monoclinic Ta6TiC3S6 (space group C2/m) was studied in r2SCAN meta-GGA, where its magnetic moment equals 0.09 μB per atom.